Relaxed structures from a DFT study of an ordered monolayer of the carboxylic acid C12H22O2 (R-COOH → RCOO* + H*, R = undec-10-enyl, H* on a surface anion) on bare wurtzite ZnO(10-10)

They can include metastable forms, forms that only their symmetry keeps from distorting, and reference structures, such as a clean host or a free molecule. Many lattices were held, and may come from another functional. Learned potentials proposed many of the starting structures, and made any amorphous part.

A slab (36 C, 66 H, 38 O and 32 Zn atoms), relaxed in rev-vdW-DF2 with the first 32 atoms held:
172
Lattice="-6.4513 5.1962 0 -6.4513 -5.1962 0 0 0 42" pbc="T T F"
O -8.066 -3.225 1
O -4.84 -3.225 1
O -8.066 1.972 1
O -4.84 1.971 1
Zn -11.295 0.163 1.344
Zn -8.07 0.163 1.344
Zn -4.844 0.163 1.344
Zn -1.618 0.163 1.344
Zn -6.453 -2.618 1.815
Zn -9.678 2.578 1.815
Zn -6.453 2.578 1.815
Zn -3.227 2.578 1.815
O -9.682 -0.655 1.964
O -6.457 -0.655 1.964
O -3.231 -0.655 1.964
O -6.457 4.541 1.964
O -6.449 -3.255 3.765
O -9.674 1.941 3.765
O -6.449 1.941 3.765
O -3.223 1.941 3.765
Zn -9.678 -0.017 3.878
Zn -6.452 -0.017 3.878
Zn -3.227 -0.017 3.878
Zn -6.452 5.179 3.878
Zn -8.061 -2.64 4.675
Zn -4.836 -2.64 4.675
Zn -8.061 2.556 4.675
Zn -4.836 2.556 4.675
O -11.29 -0.666 4.758
O -8.065 -0.666 4.758
O -4.839 -0.666 4.758
O -1.613 -0.666 4.758
O -8.074 -3.263 6.584
O -4.807 -3.245 6.591
Zn -11.291 -0.029 6.64
Zn -8.071 -0.021 6.637
Zn -4.836 -0.029 6.647
O -8.07 1.959 6.617
O -4.848 1.952 6.605
Zn -1.612 -0.055 6.662
Zn -6.445 -2.643 7.521
O -9.68 -0.679 7.588
O -6.461 -0.651 7.593
O -3.241 -0.649 7.614
Zn -6.455 2.543 7.615
Zn -3.225 2.52 7.589
Zn -9.674 2.564 7.628
O -6.43 4.526 7.595
O -6.428 -3.275 9.379
Zn -9.661 -0.017 9.423
Zn -3.159 -0.073 9.532
Zn -0.077 -0.055 9.486
Zn -6.461 -0.029 9.461
O -9.679 1.939 9.542
O -6.457 1.938 9.529
O -3.225 1.934 9.498
Zn -8.021 -2.757 10.434
O -11.269 -0.683 10.436
O -8.071 -0.74 10.364
O -4.854 -0.717 10.411
O -1.597 -0.675 10.424
Zn -4.881 -2.716 10.471
Zn -4.836 2.457 10.51
Zn -8.064 2.61 10.585
H -8.278 -0.371 11.33
H -11.224 -0.355 11.363
H -4.914 -0.339 11.39
O -5.305 -3.411 12.282
O -7.572 -3.149 12.292
O -4.662 2.318 12.43
O -8.109 2.186 12.498
O -8.87 0.05 12.594
O -5.069 0.111 12.777
C -6.457 -3.381 12.856
C -8.6 1.171 13.116
C -4.831 1.284 13.179
C -6.52 -3.608 14.351
H -7.196 -4.465 14.53
H -3.763 -2.207 14.559
H -8.034 -2.081 14.55
C -8.831 1.32 14.606
H -5.521 -3.868 14.733
C -4.716 1.51 14.672
H -6.201 3.081 14.712
H -10.99 -1.53 14.834
H -8.537 3.458 14.834
H -6.392 -1.507 14.856
H -9.551 0.539 14.903
H -3.647 1.376 14.933
C -7.083 -2.352 15.041
H -7.875 1.051 15.097
C -9.292 2.695 15.094
H -5.255 0.686 15.169
C -5.219 2.865 15.173
C -7.305 -2.53 16.542
C -9.537 2.668 16.604
H -7.984 -3.389 16.715
H -8.838 -1.014 16.662
H -4.594 -0.98 16.662
C -5.352 2.862 16.696
H -10.237 1.841 16.841
H -6.888 4.383 16.775
H -6.352 -2.792 17.043
H -7.214 -0.422 17.024
H -2.956 -0.394 16.983
H -5.998 2.011 16.994
H -11.709 -0.2 17.082
H -8.593 2.413 17.125
C -7.9 -1.277 17.188
C -3.652 -1.233 17.185
H -4.364 2.659 17.157
C -5.935 4.144 17.287
C -8.186 -1.411 18.682
C -3.92 -1.33 18.687
H -9.714 0.121 18.734
H -5.45 0.201 18.745
H -8.877 -2.262 18.849
C -6.185 4.029 18.791
H -4.605 -2.181 18.877
H -1.266 0.358 18.885
H -6.861 3.17 18.977
H -8.093 0.705 19.126
H -3.828 0.79 19.127
H -7.253 -1.67 19.22
H -2.979 -1.58 19.216
H -6.095 -4.254 19.268
C -8.79 -0.143 19.287
C -4.521 -0.06 19.29
H -5.235 3.778 19.304
C -0.334 0.088 19.419
C -9.109 -0.261 20.777
C -4.83 -0.186 20.782
H -10.628 1.283 20.819
H -6.342 1.364 20.835
H -9.816 -1.099 20.937
H -5.536 -1.025 20.94
C -0.631 -0.066 20.91
H -2.139 1.484 21.015
H -1.342 -0.904 21.058
H -9.003 1.861 21.205
H -4.718 1.931 21.236
H -8.191 -0.533 21.333
H -3.909 -0.463 21.331
H -6.956 -3.153 21.382
C -9.703 1.018 21.367
C -5.421 1.089 21.385
H -6.158 4.836 21.445
C -7.657 -3.995 21.54
H -5.113 -2.716 22.944
C -10.016 0.902 22.867
C -5.745 0.961 22.881
H -10.708 0.048 23.014
H -6.444 0.11 23.017
C -1.492 1.061 23.043
H -7.285 2.545 22.955
H -9.469 -2.541 23.189
H -2.198 0.219 23.189
C -4.182 -3.048 23.426
H -9.094 0.659 23.424
H -4.828 0.707 23.444
C -6.359 2.208 23.442
H -7.014 -4.404 23.578
C -8.521 -2.881 23.627
C -3.683 -2.325 24.433
C -5.862 2.929 24.451
C -7.96 -2.154 24.599
H -4.185 -1.424 24.793
H -6.36 3.835 24.805
H -9.209 2.581 24.939
H -8.429 -1.24 24.973
H -4.943 2.634 24.966
H -7.014 -2.453 25.061

A slab (36 C, 66 H, 38 O and 32 Zn atoms), relaxed in rev-vdW-DF2 with the first 32 atoms held:
172
Lattice="-6.4513 5.1962 0 -6.4513 -5.1962 0 0 0 42" pbc="T T F"
O -8.066 -3.225 1
O -4.84 -3.225 1
O -8.066 1.972 1
O -4.84 1.971 1
Zn -11.295 0.163 1.344
Zn -8.07 0.163 1.344
Zn -4.844 0.163 1.344
Zn -1.618 0.163 1.344
Zn -6.453 -2.618 1.815
Zn -9.678 2.578 1.815
Zn -6.453 2.578 1.815
Zn -3.227 2.578 1.815
O -9.682 -0.655 1.964
O -6.457 -0.655 1.964
O -3.231 -0.655 1.964
O -6.457 4.541 1.964
O -6.449 -3.255 3.765
O -9.674 1.941 3.765
O -6.449 1.941 3.765
O -3.223 1.941 3.765
Zn -9.678 -0.017 3.878
Zn -6.452 -0.017 3.878
Zn -3.227 -0.017 3.878
Zn -6.452 5.179 3.878
Zn -8.061 -2.64 4.675
Zn -4.836 -2.64 4.675
Zn -8.061 2.556 4.675
Zn -4.836 2.556 4.675
O -11.29 -0.666 4.758
O -8.065 -0.666 4.758
O -4.839 -0.666 4.758
O -1.613 -0.666 4.758
O -8.066 -3.239 6.617
O -4.853 -3.245 6.611
Zn -11.278 -0.029 6.648
Zn -4.84 -0.032 6.639
Zn -1.62 -0.022 6.637
O -8.084 1.938 6.588
O -4.801 1.95 6.586
Zn -8.062 -0.05 6.659
Zn -6.443 2.556 7.502
Zn -6.458 -2.66 7.634
O -6.433 -0.678 7.587
O -3.229 -0.686 7.583
O -9.683 -0.638 7.628
Zn -9.689 2.514 7.604
Zn -3.217 2.573 7.621
O -6.456 4.547 7.586
O -6.429 1.902 9.35
Zn -12.89 -0.007 9.449
Zn -3.223 -0.005 9.409
Zn -6.524 -0.078 9.476
O -9.692 1.933 9.531
O -3.22 1.948 9.525
O -6.461 -3.241 9.56
Zn -9.584 -0.079 9.556
O -1.616 -0.691 10.334
O -11.295 -0.73 10.387
O -4.808 -0.712 10.432
Zn -8.01 2.509 10.359
Zn -4.881 2.483 10.445
O -8.026 -0.674 10.47
Zn -4.833 -2.747 10.582
Zn -8.076 -2.596 10.62
H -1.801 -0.366 11.329
H -4.806 -0.277 11.321
H -11.35 -0.39 11.394
O -5.289 1.477 12.119
O -7.437 2.196 12.207
O -8.389 -3.008 12.527
O -4.96 -3.002 12.51
O -2.343 -0.044 12.618
C -6.476 1.488 12.631
O -11.501 -0.063 12.763
C -2.317 1.114 13.127
C -5.083 -4.078 13.209
H -7.095 -0.381 13.314
C -6.752 0.563 13.787
H -8.691 1.426 14.116
H -5.811 0.337 14.314
C -2.718 1.219 14.589
H -4.154 2.846 14.562
C -5.265 -3.932 14.707
H -6.63 -2.264 14.72
C -7.827 1.108 14.723
H -8.94 -1.84 14.822
H -3.462 0.424 14.773
H -4.933 -1.812 14.9
H -6.965 3.088 14.921
H -5.983 -4.712 15.016
C -3.22 2.573 15.087
C -5.685 -2.56 15.209
H -1.822 0.92 15.17
H -10.754 0.965 15.163
H -8.177 0.296 15.383
C -7.339 2.278 15.577
H -2.785 -1.929 15.876
H -6.478 1.944 16.191
C -8.435 2.818 16.494
C -3.442 2.553 16.603
C -5.852 -2.538 16.728
H -11.363 -1.06 16.714
H -7.282 -0.924 16.788
H -9.693 -0.509 16.886
H -5.6 -0.402 16.935
H -4.164 1.752 16.86
H -6.581 -3.317 17.032
H -1.053 -0.485 17.007
H -8.901 1.97 17.034
H -8.945 -2.924 17.104
H -4.896 -2.817 17.21
C -10.392 -1.317 17.177
C -6.316 -1.185 17.258
C -7.948 3.836 17.523
H -3.405 -0.399 17.882
H -7.129 3.385 18.119
C -2.606 -0.896 18.466
C -10.539 -1.318 18.699
C -6.473 -1.13 18.775
H -11.967 0.303 18.794
H -7.877 0.517 18.769
H -3.075 -1.788 18.928
H -10.283 0.816 18.949
H -6.188 1.005 18.963
H -4.809 3.092 19.001
H -7.204 -1.899 19.096
H -1.686 0.952 19.126
H -9.573 -1.6 19.164
H -5.517 -1.4 19.26
C -11.001 0.029 19.257
C -6.929 0.24 19.273
C -2.121 0.036 19.573
H -4.028 0.965 20.046
H -1.296 -0.457 20.125
C -3.218 0.42 20.566
H -8.499 1.974 20.745
H -6.146 -3.547 20.828
C -11.147 0.046 20.778
C -7.123 0.303 20.786
H -3.677 -0.503 20.971
H -6.809 2.434 21.021
H -4.481 -3.008 21.061
H -11.844 -0.756 21.091
H -7.872 -0.456 21.087
H -10.174 -0.205 21.242
C -5.195 -3.813 21.326
H -6.183 0.018 21.296
C -7.575 1.677 21.279
H -8.767 -2.959 21.356
C -2.685 1.263 21.73
H -1.808 0.732 22.151
C -5.411 -3.826 22.848
H -2.867 -1.852 22.752
C -3.681 1.478 22.829
C -7.829 1.715 22.792
H -6.984 -2.277 22.892
H -8.544 0.903 23.041
H -6.073 -4.682 23.089
H -9.911 -1.622 23.083
H -4.199 0.575 23.183
H -6.895 1.49 23.335
C -8.395 3.023 23.255
C -6.033 -2.563 23.362
H -10.907 1.182 23.37
C -3.954 2.652 23.404
H -4.672 2.742 24.222
C -7.875 3.805 24.206
C -5.531 -1.784 24.324
H -1.896 -0.45 24.497
H -6.053 -0.883 24.658
H -6.963 3.524 24.74
H -4.589 -2.026 24.825

A slab (36 C, 66 H, 38 O and 32 Zn atoms), relaxed in rev-vdW-DF2 with the first 32 atoms held:
172
Lattice="-9.677 5.1962 0 -3.2257 -5.1962 0 0 0 42" pbc="T T F"
O -4.84 -3.225 1
O -11.292 1.971 1
O -8.066 1.971 1
O -4.84 1.972 1
Zn -11.295 0.163 1.344
Zn -8.07 0.163 1.344
Zn -4.844 0.163 1.344
Zn -1.618 0.163 1.344
Zn -6.453 -2.618 1.815
Zn -3.227 -2.618 1.815
Zn -9.678 2.578 1.815
Zn -6.453 2.578 1.815
O -9.682 -0.655 1.964
O -6.457 -0.655 1.964
O -3.231 -0.655 1.964
O -9.682 4.541 1.964
O -6.449 -3.256 3.765
O -3.223 -3.256 3.765
O -9.674 1.941 3.765
O -6.449 1.941 3.765
Zn -9.678 -0.017 3.878
Zn -6.452 -0.017 3.878
Zn -3.227 -0.017 3.878
Zn -9.678 5.179 3.878
Zn -4.836 -2.64 4.675
Zn -11.287 2.556 4.675
Zn -8.061 2.556 4.675
Zn -4.836 2.556 4.675
O -11.29 -0.666 4.758
O -8.065 -0.666 4.758
O -4.839 -0.666 4.758
O -1.613 -0.666 4.758
O -4.823 -3.238 6.615
Zn -11.304 -0.016 6.632
Zn -8.044 -0.028 6.633
Zn -1.618 -0.026 6.65
O -4.812 1.925 6.581
O -11.307 1.963 6.623
O -8.093 1.952 6.593
Zn -4.822 -0.062 6.661
O -9.675 -0.671 7.547
Zn -6.44 2.529 7.513
Zn -6.446 -2.675 7.617
Zn -3.237 -2.628 7.649
O -6.46 -0.68 7.587
O -3.204 -0.641 7.639
Zn -9.69 2.552 7.604
O -9.672 4.538 7.608
Zn -9.677 -0.059 9.385
O -6.438 1.918 9.38
O -6.443 -3.23 9.53
Zn -6.333 -0.073 9.469
Zn -0.01 -0.005 9.461
O -9.69 1.909 9.522
O -3.248 -3.245 9.561
Zn -3.263 -0.03 9.558
O -11.283 -0.773 10.333
O -8.068 -0.696 10.397
O -1.579 -0.727 10.415
Zn -8.018 2.439 10.439
O -4.825 -0.625 10.476
Zn -4.856 2.442 10.469
Zn -4.84 -2.552 10.609
Zn -11.289 2.469 10.574
H -11.069 -0.39 11.291
H -8.099 -0.296 11.3
H -1.474 -0.328 11.37
O -7.631 1.494 12.154
O -5.472 2.187 12.317
O -5.41 -2.946 12.452
O -11.489 2.123 12.481
O -10.586 0.048 12.561
O -1.251 0.207 12.736
C -6.476 1.513 12.72
C -5.148 -4 13.143
C -11.147 1.047 13.1
H -5.587 -0.164 13.591
C -6.25 0.655 13.94
H -7.973 -0.668 14.017
H -3.395 -0.775 14.532
H -9.141 4.246 14.508
C -11.431 0.99 14.586
C -2.464 1.179 14.565
H -5.634 1.254 14.635
H -3.399 1.763 14.575
C -7.464 0.074 14.659
H -2.645 -3.591 14.79
H -10.65 -0.993 14.928
H -8.202 0.871 14.865
H -1.711 -0.786 15.035
C -11.589 -0.44 15.106
C -2.654 -0.224 15.143
H -10.589 1.496 15.097
H -4.969 -3.449 15.187
H -6.177 -1.274 15.75
C -7.007 -0.574 15.969
H -8.506 -2.13 16.125
H -9.578 2.718 16.549
H -3.965 -2.187 16.64
C -11.95 -0.491 16.588
C -3.087 -0.211 16.609
H -6.572 0.211 16.621
H -4.053 0.322 16.717
H -3.234 -5.163 16.76
C -8.083 -1.32 16.753
H -8.923 -0.638 16.985
H -7.859 2.757 16.96
H -2.251 -2.151 17.066
C -8.821 3.279 17.131
C -3.208 -1.612 17.209
H -11.194 0.068 17.175
H -2.352 0.372 17.201
H -6.647 -2.544 17.807
C -7.524 -1.912 18.049
H -5.692 1.638 18.233
H -9.991 1.212 18.616
C -9.176 3.217 18.615
H -4.421 -3.621 18.713
C -3.575 -1.63 18.692
H -7.137 -1.087 18.681
H -4.544 -1.114 18.841
H -10.15 3.717 18.784
C -5.296 2.462 18.861
H -8.261 1.29 18.976
H -2.695 -3.567 19.088
H -6.167 3.09 19.13
C -9.229 1.794 19.171
H -8.434 3.804 19.191
C -3.656 -3.044 19.269
H -2.825 -1.047 19.261
H -3.798 1.258 19.852
C -4.677 1.873 20.128
H -6.049 0.212 20.326
H -10.377 -0.261 20.734
C -9.533 1.736 20.667
C -3.979 -3.089 20.762
H -7.51 -2.498 20.756
H -1.668 0.144 20.771
H -4.932 -2.557 20.949
H -8.62 -0.204 20.945
H -10.503 2.232 20.869
C -5.645 1.029 20.956
H -3.152 -5.068 21.069
C -9.562 0.311 21.219
H -8.772 2.324 21.218
C -4.083 -4.516 21.302
H -3.204 -2.536 21.33
H -6.512 1.644 21.261
H -4.114 -0.186 21.876
C -4.984 0.42 22.202
H -6.4 -1.256 22.442
C -9.731 0.255 22.744
C -4.339 -4.583 22.813
H -4.58 1.225 22.845
H -8.878 -1.772 22.926
C -5.914 -0.441 22.999
H -10.667 0.761 23.045
H -10.087 3.728 23.015
H -5.247 -4.012 23.078
H -8.898 0.825 23.2
H -3.497 -4.076 23.326
C -9.713 -1.147 23.274
C -1.223 -0.795 23.315
C -2.21 -1.275 24.077
C -7.383 3.518 24.111
C -6.193 -0.292 24.296
H -2.216 -2.314 24.416
H -3.048 -0.651 24.399
H -7.303 2.484 24.454
H -8.226 4.102 24.492
H -6.891 -0.952 24.816
H -5.729 0.504 24.888

A slab (36 C, 66 H, 38 O and 32 Zn atoms), relaxed in rev-vdW-DF2 with the first 32 atoms held:
172
Lattice="-6.4513 5.1962 0 -6.4513 -5.1962 0 0 0 42" pbc="T T F"
O -8.066 -3.225 1
O -4.84 -3.225 1
O -8.066 1.972 1
O -4.84 1.971 1
Zn -11.295 0.163 1.344
Zn -8.07 0.163 1.344
Zn -4.844 0.163 1.344
Zn -1.618 0.163 1.344
Zn -6.453 -2.618 1.815
Zn -9.678 2.578 1.815
Zn -6.453 2.578 1.815
Zn -3.227 2.578 1.815
O -9.682 -0.655 1.964
O -6.457 -0.655 1.964
O -3.231 -0.655 1.964
O -6.457 4.541 1.964
O -6.449 -3.255 3.765
O -9.674 1.941 3.765
O -6.449 1.941 3.765
O -3.223 1.941 3.765
Zn -9.678 -0.017 3.878
Zn -6.452 -0.017 3.878
Zn -3.227 -0.017 3.878
Zn -6.452 5.179 3.878
Zn -8.061 -2.64 4.675
Zn -4.836 -2.64 4.675
Zn -8.061 2.556 4.675
Zn -4.836 2.556 4.675
O -11.29 -0.666 4.758
O -8.065 -0.666 4.758
O -4.839 -0.666 4.758
O -1.613 -0.666 4.758
O -4.85 -3.255 6.579
O -8.054 -3.235 6.611
Zn -11.302 -0.038 6.646
Zn -4.843 -0.025 6.643
Zn -1.6 -0.02 6.637
O -8.064 1.937 6.596
O -4.842 1.955 6.602
Zn -8.059 -0.05 6.661
Zn -6.428 -2.626 7.597
O -9.695 -0.652 7.596
O -3.215 -0.666 7.569
O -6.433 -0.638 7.628
Zn -9.69 2.533 7.566
Zn -6.46 2.505 7.608
Zn -3.228 2.56 7.586
O -6.46 4.503 7.608
Zn -3.252 -0.067 9.422
Zn -6.452 5.182 9.437
O -6.406 -3.27 9.473
Zn -9.602 0.01 9.477
O -6.464 1.932 9.528
O -3.254 1.901 9.472
O -9.73 1.99 9.456
Zn -6.509 -0.085 9.561
Zn -8.064 -2.593 10.41
O -11.294 -0.708 10.401
O -8.1 -0.689 10.419
O -4.809 -0.727 10.439
O -1.613 -0.707 10.427
Zn -8.109 2.431 10.493
Zn -4.824 2.453 10.512
Zn -4.884 -2.74 10.676
H -11.173 -0.332 11.308
H -1.64 -0.223 11.294
H -4.735 -0.311 11.392
O -8.008 -3.709 12.082
O -10.387 1.218 12.114
O -8.325 2.107 12.414
O -4.989 2.401 12.448
O -6.13 -2.517 12.454
O -4.552 0.199 12.776
C -9.386 1.534 12.843
C -7.073 -3.25 12.858
C -4.869 1.346 13.183
C -7.223 -3.538 14.334
C -9.486 1.32 14.333
H -4.425 -2.214 14.456
H -8.821 -2.082 14.5
H -10.211 0.513 14.532
H -1.412 0.77 14.468
H -6.679 3.003 14.555
H -8.502 1.028 14.738
C -5.13 1.502 14.669
H -6.232 -3.737 14.776
H -2.753 -1.778 14.806
H -7.208 -1.437 14.848
H -5.077 3.655 14.914
C -3.515 -2.56 14.979
C -7.866 -2.312 15.01
H -5.768 0.646 14.956
C -5.757 2.812 15.134
H -4.167 1.324 15.185
C -3.79 -2.701 16.475
C -8.117 -2.508 16.505
H -5.275 -1.134 16.547
H -4.507 -3.53 16.642
H -9.686 -1.024 16.624
C -6.066 2.755 16.63
H -1.156 -0.917 16.652
H -2.324 1.81 16.658
H -6.753 1.906 16.825
H -3.64 -0.589 16.933
H -7.164 -2.752 17.014
H -8.077 -0.406 17.014
H -12.441 -0.316 17.044
H -9.314 2.202 17.004
C -4.355 -1.421 17.092
C -8.748 -1.277 17.156
H -5.139 2.518 17.189
C -6.681 4.029 17.206
C -4.668 -1.543 18.583
C -9.046 -1.445 18.646
H -6.189 -0.003 18.617
H -5.369 -2.388 18.742
H -10.59 0.069 18.722
C -6.993 3.898 18.697
H -9.729 -2.307 18.79
H -2.058 0.247 18.78
H -7.693 3.052 18.848
H -4.569 0.574 19.024
H -3.746 -1.809 19.136
H -8.976 0.661 19.129
H -6.882 -4.388 19.181
H -8.114 -1.706 19.184
C -5.271 -0.27 19.178
H -6.068 3.621 19.24
C -9.665 -0.196 19.272
C -1.134 -0.037 19.322
C -5.602 -0.39 20.665
H -7.121 1.155 20.694
H -5.045 -3.984 20.821
H -6.31 -1.229 20.817
C -9.986 -0.338 20.76
C -1.444 -0.195 20.81
H -10.698 -1.174 20.908
H -2.16 -1.031 20.949
H -2.945 1.363 20.915
H -5.501 1.731 21.105
H -4.69 -0.664 21.229
H -9.867 1.779 21.197
H -7.761 -3.286 21.297
H -9.069 -0.624 21.313
C -6.203 0.887 21.253
H -6.976 4.7 21.349
C -10.57 0.939 21.362
C -2.017 1.071 21.444
C -6.535 0.764 22.748
H -8.091 2.335 22.794
H -7.222 -0.096 22.885
C -10.873 0.828 22.865
C -2.313 0.918 22.943
H -5.962 -2.783 22.982
H -11.582 -0.011 23.02
H -3.023 0.076 23.076
H -3.833 2.518 23.095
H -5.619 0.527 23.318
C -7.173 2.003 23.3
C -5.006 -3.103 23.42
H -9.95 0.569 23.414
H -1.389 0.639 23.481
C -2.89 2.167 23.538
C -6.707 2.721 24.326
C -4.444 -2.345 24.366
C -8.787 -2.319 24.525
H -4.918 -1.426 24.72
H -7.224 3.618 24.678
H -3.492 -2.622 24.828
H -9.255 -1.409 24.908
H -5.797 2.432 24.86
H -7.849 -2.629 24.994

A slab (24 C, 44 H, 28 O and 24 Zn atoms), relaxed in rev-vdW-DF2 with the first 24 atoms held:
120
Lattice="-6.4513 5.1962 0 -3.2257 -5.1962 0 0 0 42" pbc="T T F"
O -4.84 -3.225 1
O -8.066 1.972 1
O -4.84 1.972 1
Zn -8.07 0.163 1.344
Zn -4.844 0.163 1.344
Zn -1.618 0.163 1.344
Zn -3.227 -2.618 1.815
Zn -6.453 2.578 1.815
Zn -3.227 2.578 1.815
O -6.457 -0.655 1.964
O -3.231 -0.655 1.964
O -6.457 4.541 1.964
O -3.223 -3.256 3.765
O -6.449 1.941 3.765
O -3.223 1.941 3.765
Zn -6.452 -0.017 3.878
Zn -3.227 -0.017 3.878
Zn -6.452 5.179 3.878
Zn -4.836 -2.64 4.675
Zn -8.061 2.556 4.675
Zn -4.836 2.556 4.675
O -8.065 -0.666 4.758
O -4.839 -0.666 4.758
O -1.613 -0.666 4.758
O -4.854 -3.239 6.597
Zn -8.07 -0.029 6.64
Zn -4.836 -0.034 6.646
Zn -1.61 -0.027 6.648
O -4.85 1.949 6.615
O -8.051 1.95 6.592
Zn -3.221 -2.622 7.544
O -6.457 -0.675 7.59
O -3.226 -0.629 7.613
Zn -6.46 2.549 7.614
Zn -3.237 2.525 7.608
O -6.444 4.529 7.587
O -3.231 -3.282 9.392
Zn -6.445 0.008 9.414
Zn -0.094 -0.06 9.471
Zn -3.118 -0.046 9.528
O -6.473 1.963 9.539
O -3.24 1.958 9.544
Zn -4.793 -2.666 10.423
O -8.046 -0.678 10.398
O -4.841 -0.671 10.359
Zn -1.692 -2.609 10.513
O -1.591 -0.703 10.48
Zn -4.85 2.488 10.555
H -4.871 -0.299 11.336
H -8.085 -0.213 11.274
O -8.609 1.4 12.094
O -4.342 -3.199 12.27
O -5.08 2.401 12.488
C -3.351 -3.928 12.582
O -4.992 0.149 12.724
H -6.386 4.425 13.111
H -2.421 -0.188 13.22
C -5.141 1.312 13.184
C -0.32 0.154 13.581
C -1.746 -0.044 14.08
H -9.31 0.345 14.425
H -1.587 -2.164 14.475
H -7.356 0.539 14.583
H -2.085 0.876 14.595
C -5.416 1.452 14.669
H -6.047 -0.603 14.85
H -3.978 -1.537 14.878
H -5.764 2.474 14.884
C -1.843 -1.24 15.03
C -6.416 0.394 15.144
H -4.448 1.324 15.19
C -3.22 -1.399 15.672
H -1.081 -1.142 15.831
H -3.032 -3.501 16.161
H -3.485 -0.459 16.196
H -5.432 -2.835 16.537
H -8.668 -0.469 16.49
C -6.704 0.422 16.643
C -3.294 -2.554 16.67
H -7.367 -1.636 16.718
H -7.072 1.421 16.942
C -7.726 -0.643 17.046
H -5.763 0.264 17.205
C -4.666 -2.701 17.326
H -2.526 -2.412 17.457
H -4.925 -1.757 17.845
H -1.28 0.392 17.796
H -3.672 1.085 18.2
C -4.75 -3.859 18.318
H -6.777 3.632 18.329
C -8.04 -0.684 18.54
H -5.49 2.455 18.591
H -8.397 0.308 18.87
C -5.85 3.45 18.909
C -2.895 1.209 18.98
H -3.98 -3.73 19.104
H -7.109 -0.874 19.109
H -2.722 -0.894 19.419
H -3.138 2.145 19.515
H -5.15 -0.322 19.916
C -2.971 0.036 19.967
H -8.127 2.489 20.08
C -6.192 3.419 20.397
H -6.846 1.365 20.541
C -4.318 -0.112 20.602
H -2.2 0.165 20.748
C -7.25 2.373 20.744
H -6.539 4.421 20.711
H -5.274 3.214 20.983
C -4.573 0.014 21.908
C -7.728 2.45 22.202
H -5.583 -0.093 22.311
H -1.768 -1.773 22.379
H -8.235 0.326 22.543
H -3.775 0.229 22.626
C -8.667 1.336 22.553
C -3.514 -3.717 22.835
H -3.991 -2.733 22.843
H -6.842 2.411 22.865
H -0.918 0.618 23.073

A slab (24 C, 44 H, 28 O and 24 Zn atoms), relaxed in rev-vdW-DF2 with the first 24 atoms held:
120
Lattice="-6.4513 5.1962 0 -3.2257 -5.1962 0 0 0 42" pbc="T T F"
O -4.84 -3.225 1
O -8.066 1.972 1
O -4.84 1.972 1
Zn -8.07 0.163 1.344
Zn -4.844 0.163 1.344
Zn -1.618 0.163 1.344
Zn -3.227 -2.618 1.815
Zn -6.453 2.578 1.815
Zn -3.227 2.578 1.815
O -6.457 -0.655 1.964
O -3.231 -0.655 1.964
O -6.457 4.541 1.964
O -3.223 -3.256 3.765
O -6.449 1.941 3.765
O -3.223 1.941 3.765
Zn -6.452 -0.017 3.878
Zn -3.227 -0.017 3.878
Zn -6.452 5.179 3.878
Zn -4.836 -2.64 4.675
Zn -8.061 2.556 4.675
Zn -4.836 2.556 4.675
O -8.065 -0.666 4.758
O -4.839 -0.666 4.758
O -1.613 -0.666 4.758
O -4.814 -3.233 6.607
Zn -8.067 -0.03 6.641
Zn -1.618 -0.017 6.641
O -8.083 1.948 6.583
O -4.836 1.945 6.6
Zn -4.82 -0.044 6.651
Zn -3.204 -2.643 7.632
O -6.457 -0.666 7.572
O -3.205 -0.652 7.623
Zn -6.474 2.548 7.551
Zn -3.213 2.54 7.582
O -6.457 4.54 7.599
Zn -6.346 0.004 9.43
Zn -0.051 -0.008 9.44
O -6.52 1.981 9.439
O -3.189 -3.259 9.527
Zn -3.293 -0.072 9.53
O -3.202 1.923 9.482
O -8.052 -0.66 10.345
Zn -4.851 2.516 10.326
Zn -4.831 -2.557 10.505
O -1.595 -0.761 10.478
O -4.868 -0.646 10.45
Zn -8.064 2.401 10.713
H -7.901 -0.34 11.269
H -1.656 -0.24 11.325
O -4.854 -3.826 12.122
O -7.097 1.114 12.156
O -5.205 2.333 12.252
O -2.997 -2.613 12.404
C -5.921 1.33 12.611
C -3.758 -3.567 12.758
H -4.307 0.142 13.213
H -6.158 -1.527 13.295
H -0.83 -1.196 13.319
C -5.285 0.432 13.641
H -8.743 0.569 13.81
C -3.368 -4.423 13.938
C -6.041 -0.798 14.118
C -0.904 -0.524 14.192
H -1.982 -0.326 14.337
H -7.063 -0.524 14.432
H -5.043 1.091 14.497
H -3.428 -3.766 14.825
H -4.26 -1.657 14.992
H -2.769 1.729 15.038
H -7.463 1.973 14.986
H -5.701 3.747 15.219
C -5.302 -1.436 15.297
C -6.766 3.971 15.421
C -5.963 -2.701 15.835
C -7.467 2.681 15.834
H -2.082 -2.304 16.051
H -5.222 -0.692 16.114
H -3.794 2.717 16.083
H -6.77 4.673 16.276
H -7.538 0.017 16.707
H -4.208 -3.478 16.846
H -2.74 -0.103 16.799
H -5.759 1.801 16.825
C -5.272 -3.268 17.075
C -6.818 2.031 17.057
C -7.511 0.754 17.532
C -2.711 0.658 17.603
H -3.77 0.88 17.843
H -8.569 0.98 17.771
H -5.256 -2.499 17.872
H -6.79 2.76 17.889
H -2.701 -1.968 18.542
H -5.79 -0.12 18.509
H -4.323 3.296 18.452
H -0.972 -0.158 18.602
C -6.842 0.126 18.755
C -2.03 0.068 18.838
C -2.72 -1.2 19.339
C -7.548 -1.135 19.251
H -3.79 -0.986 19.526
H -5.387 4.288 19.454
H -2.004 0.822 19.647
H -6.795 0.869 19.573
H -4.315 1.372 20.237
H -2.651 -3.897 20.308
H -5.845 -1.92 20.336
C -6.919 -1.723 20.524
H -7.472 3.246 20.458
C -2.103 -1.78 20.622
C -2.758 -3.069 21.021
C -4.359 2.202 20.956
H -6.968 -0.977 21.339
H -2.191 -1.043 21.442
C -3.489 -3.259 22.123
C -5.009 2.02 22.109
H -3.968 -4.218 22.336
H -5.494 1.072 22.352
H -3.638 -2.46 22.856
H -5.088 2.822 22.851
